First-principles data

Q: What does r2SCAN+rVV10 give for the etch step (*O)2(*SiF)SiF + F2(g) → (*O)2SiF2 + *SiF2 (F2 breaking the Si-Si dimer bond; O inserted in two of its back bonds) on (100) silicon with a 2×1 dimer reconstruction and every dimer atom singly F-terminated (supercell cross-section 1.18 nm²)?
A: The outward dipole difference per cell, μ_final − μ_initial, between the surfaces after and before the step, with any gaseous product desorbed is 0.05 e Å.